1. wolfram (Im-3m, No. 229), sulfur atoms randomly occupying tungsten lattice sites, 6.0 defects per 100 lattice sites: GGA-PBEsol (remark: not fully relaxed) smallest nearest-neighbour separation between sulfur atoms 2.84 Å, d_min(S–W) 2.33 Å, smallest nearest-neighbour separation between tungsten atoms 2.65 Å
2. InAlP2 (P-4m2) with C on 1.56% of the P sites (3.4×10²⁰ cm⁻³), ordered alloy, periodic array of neutral dopants, at the undoped r2SCAN lattice, no spin-orbit coupling: LAK on r2SCAN geometries (remark: the same calculation in HSE06 missed its lab check) theoretical dopant-induced band-gap change ΔEg between host-derived band edges -0.012 eV
3. bare Si(100) p(2×2) surface with tilted dimers, C atom (bonded to 3 H and C; one of 6 alike) of intact adsorbed SiH2(NHtBu)2, surface coverage 0.42 nm⁻²: HSE06 ΔSCF on r2SCAN+rVV10 geometries (remark: its lab check passed, but had no case like this; at best metastable, as a reacted form is lower) C 1s binding energy (referenced to the vacuum level of the adsorbate-free surface, calibrated to one measured line) 289.62 eV
4. aqueous-phase [Nb(C6H4O2)(C6H5O2)(OH)2(H2O)], distorted octahedral, singlet, ligand bound by 3 phenolic O, protonated at phenolic O; ligand, in any protonation state: catecholate: B3LYP-D4/C-PCM with no outer waters O-H bond distance (most positive H) 0.971 Å, zero-point vibrational energy 622.4 kJ/mol, CN(Nb) 6
5. O diffusion along the coincidence interface of Ir(111) with TiN(001), 16:11 lattice match, 4.3° rotation, strains of 3.6% and 0.3% in TiN: r2SCAN meta-GGA (remark: this method missed its lab check; an idealized interface) energy of O in the substitutional position above its ground-state configuration there 0.00 eV, relative energy of interstitial O, referenced to the most stable O state there 0.27 eV
6. an In vacancy near the interface of Al2O3 on As-terminated In0.5Ga0.5As(001), 8.4 Å into the In0.5Ga0.5As from interface 2, the lower As-terminated (001) face of In0.5Ga0.5As against Al2O3, at a site bonded to 4 As: TASK (remark: one site in one model; a metastable level in HSE06; a broken-symmetry spin state; the same calculation in HSE06 missed its lab check) defect transition level (-1/-2) above EV of In0.5Ga0.5As 0.31 eV
7. fifth transition state in the aqueous cleavage of the Si-N bond of SiF3-N(SiH3)2 (a cluster model of silicon nitride) by H3PO4, 2 further explicit waters, etchant at 1 mol/L, associative path; at this point: H transfer: B3LYP-D4/C-PCM r(Si–N_leaving) 1.994 Å, magnitude of the imaginary frequency ν‡ 234 cm⁻¹
8. vitreous GeS2, one CH4 molecule, at one cell's bottleneck, in a ring of 12 Ge and 12 S atoms, centred 2.61 Å from the nearest atom of the undisturbed glass, closest contact H to S 2.55 Å: r2SCAN on r2SCAN+rVV10 geometries (remark: not checked against measurements; a learned potential made the glass) permeation activation energy EP (maximum along the most favorable pathway through the glass, measured from the free gas) 0.51 eV, overall diffusion barrier along the optimal minimum-energy path (MEP) through the glass, referenced to the lowest-energy site 0.62 eV
9. ruthenium monoaluminide (Pm-3m, No. 221), indium atoms randomly occupying ruthenium lattice sites, 6% of Ru sites, equivalent to 2.8 per 100 total lattice sites: GGA-PBEsol calculated density 7.96 g cm⁻³, ΔV/V0 vs. the defect-free crystal with equal site count (uncertainty ≥ 0.5 percentage points) 1.9 %
10. zircon-type hafnium(IV) silicate, Si antisite on the Hf site next to a Hf vacancy defect (SiHf–VHf), charge -1, spin 1/2, about C1 symmetry, nucleus: Hf with 8 O at 2.10 to 2.26 Å, 4.55 Å from the atom with the most spin: PBEsol on HSE06 geometries spin density integrated over the atom's Voronoi cell -0.001 electrons
11. Ti2AlC (P6_3/mmc, No. 194), Ir diffusing by the vacancy mechanism, substitutional on the Al site, paired with V_Al: optB86b-vdW on r2SCAN geometries (remark: the same calculation in r2SCAN missed its lab check; diffusion in real samples may be far faster) Q with thermal equilibrium vacancies (relative to bulk Al) 3.57 eV
12. one additional F atom incorporated in an amorphous Ta50C25N25 matrix, averaged over structural models: r2SCAN meta-GGA (remark: not checked against measurements; a site's energy may be too low, if the glass itself settled; a most stable site has a host atom moved to another place, and a lower one may have been missed; the glass itself settled at a site, which makes this unsure; a learned potential made the glass) zero-point shift in the most-stable-site solution energy relative to F2(g) 0.03 eV